DFT results

crystal & space group & case & method & result \\
\hline
HfZrTiSiO8 & P2 & +1% biaxial strain in the (100) plane & PBEsol & elastic strain energy 1.518 meV per atom; half-trace of the in-plane stress tensor (compression negative) 2.218 GPa \\
orthorhombic Fe$_5$Co$_6$Pt & Pmmm & +3.6% [100]/[001] shear strain & PET-OMat-S (machine-learned potential) & elastic strain energy 5.964 meV per atom; shear stress 4.501 GPa \\
cubic iridium monosilicide & P2$_1$3 & -0.5% uniaxial deformation along [001] & PBEsol & elastic strain energy 0.267 meV per atom; uniaxial stress (+ tensile, − compressive) -1.267 GPa \\
rhombohedral magnesium nitride chloride & R$\bar{3}$m & +4.5% [11$\bar{2}$0]/[1$\bar{1}$00] shear strain & LDA & elastic strain energy 7.934 meV per atom; shear stress 4.125 GPa \\